DFT results

Within PBE0-D3(BJ), the gas-phase reaction MgCl(OiPr) → MgCl + OiPr (remark: not checked against measurements) is found to have a reaction enthalpy for bond cleavage at 298 K of 370.8 kJ/mol and a reaction entropy change at 298 K, 1 bar of 153 J/(mol K).
Within r2SCAN+rVV10, Ta(110) with Pd in a quarter of its top layer (remark: the added element's arrangement is assumed) is found to have a surface d-band centre of Pd, referenced to the Fermi energy of -3.00 eV and a surface d-band centre of Ta, referenced to the Fermi energy of 1.03 eV.
Within r2SCAN+rVV10, the reaction O-H* + SnCl4 → O-SnCl3* + HCl on methylated amorphous SiO2 (a model of SiOCH), with 2.8 Si-CH3 and 1.4 OH per nm² (1.45 nm² cell) (remark: this method missed its lab check on barriers; one patch of a glass that a learned potential made; the slab may have a lower form) is found to have an activation barrier from the adsorbed state of 0.79 eV and an apparent activation energy relative to the separated reactants of 0.21 eV.
Within r2SCAN+rVV10, the etch step (*Si)2(*SiI)SiI + I2(g) → (*Si)(*SiI)SiI2 + *SiI (I2 breaking the Si-Si back bond) on Si(100)-(2×1), with one I on each dimer atom (1.18 nm² cell) (remark: a ligand bridges two atoms, which the equation doesn't show; includes the strain of a crowded layer) is found to have a zero-point energy difference, product minus isolated reactants of 0.01 eV.
Within B2GP-PLYP-D3(BJ)//ωB97X-D3(BJ), gaseous Y(MeCp) (name: (methylcyclopentadienyl)yttrium) (remark: not checked against measurements; a ground state's spin is unsure) is found to have a vertical IE of 5.45 eV, an adiabatic ionisation potential (AIP) of 5.41 eV and an EA (vertical) of 0.22 eV.
an isolated pair of neutral O and Ti atoms (lowest electronic state found, spin-unrestricted) was studied in scalar-relativistic r2SCAN, where its net number of unpaired spins at a separation of 0.9 Å equals 2, its net number of unpaired spins at a separation of 1 Å equals 2, its net number of unpaired spins at a separation of 1.1 Å equals 2, its net number of unpaired spins at a separation of 1.2 Å equals 2, its net number of unpaired spins at a separation of 1.3 Å equals 2 and its net number of unpaired spins at a separation of 1.4 Å equals 2.
gaseous SbPhCl2 (name: dichloro(phenyl)antimony) was studied in ωB97M-V without VV10//ωB97X-D3(BJ), where its dipole moment μ equals 3.35 D.
A Ga atom (bonded to 4 O at 1.80 to 1.90 Å) in amorphous Ga-Zn oxide (Ga:Zn = 1:2) (defect-free, quenched sample 2) was studied in DFT (r2SCAN) (remark: such values missed their lab check; a learned potential made the glass; the sign means little, as η is near 1), where its C_Q (e²qQ/h) of ⁷¹Ga equals 13.9 MHz and its asymmetry parameter of the nuclear quadrupole interaction equals 0.93.
Within rev-vdW-DF2//r2SCAN+rVV10, the reaction Ru(EtCp)2 → C14H17Ru* + H* (by C-H scission; Ru(EtCp)2 = bis(ethylcyclopentadienyl)ruthenium) at a full inhibitor layer of butylphosphonic acid (bound by BuPO3H2 → PC4H10O3* + ½ H2; 5.4 per nm²), less one molecule per cell, on bare Cu(111) (1.48 nm² cell) (remark: not checked against measurements; the inhibitors move aside, over an unknown barrier; the reference layer relaxed to a lower form) is found to have a ΔE<sub>rxn</sub> (separated reactants → adsorbed products) of 2.25 eV.
Within rev-vdW-DF2, the reaction Mo((CH3)3CN)2Cl2* + AlH2* → Mo((CH3)3CN)2Cl* + AlH2Cl* on Mo(110) (remark: this method puts whole depositions too far uphill) is found to have an energy of reaction with all species adsorbed separately of 0.06 eV.
Within optB88-vdW//r2SCAN+rVV10, an inhibitor layer of 1,3-dimethylimidazol-2-ylidene (bound by IMe → C5H7N2* + ½ H2) on clean W(110) (lateral cell area: 1.48 nm²) (remark: r2SCAN+rVV10 missed its lab check on layers' densities and losses) is found to have a differential adsorption reaction energy per molecule, 0 → 0.7 molecules/nm² (negative = exothermic) of -2.80 eV, a differential adsorption reaction energy per molecule, 0.7 → 1.3 molecules/nm² (negative = exothermic) of -2.81 eV, a differential adsorption reaction energy per molecule, 1.3 → 2 molecules/nm² (negative = exothermic) of -2.04 eV and a differential adsorption reaction energy per molecule, 2 → 2.7 molecules/nm² (negative = exothermic) of -1.69 eV.
Within harmonic transition-state theory on RPBE//rev-vdW-DF2, the bond scission step H<sub>2</sub>O* → OH* + H* on the Al/Ni-terminated (110) facet of NiAl at an initial coverage of 10.7 O* per nm² (simulation cell of 0.94 nm² in the surface plane) (remark: the surface itself rearranges; the barrier may be too high, as the path starts above the reactants' lowest state) is found to have a log10 k<sub>f</sub>(200 °C) in s⁻¹ of 1.1, a log10 k<sub>f</sub>(300 °C) in s⁻¹ of 3.1 and a log10 k<sub>f</sub>(400 °C) in s⁻¹ of 4.6.